{"compound": "α-quartz SiO2", "system": "C-for-Si substitution adjacent to a Mg-for-Si substitution, charge -1, spin 1/2, about C1 symmetry, nucleus: O with 2 Si at 1.61 to 1.62 Å, 2.52 Å from the atom with the most spin", "method": "HSE06 hybrid DFT", "l = 1 component of the spin population in the atom's PAW sphere [electrons]": 0.038}
{"compound": "amorphous InGaZnO4 of low density (5.24 g/cm³)", "system": "Zn atom (bonded to 3 O; to 4 O without the defect; 3.02 Å from the defect) at an O vacancy (charge 0; the missing O was bonded to 1 In, 1 Ga and 1 Zn; nearest metals Ga at 1.5 Å, In at 1.9 Å, Zn at 3.0 Å, Zn at 3.4 Å and Zn at 3.7 Å)", "method": "r2SCAN meta-GGA", "remark": "such values missed their lab check; a learned potential made the glass", "⁶⁷Zn quadrupole coupling constant (C_Q) [MHz]": 48.0, "quadrupole asymmetry parameter η": 0.54}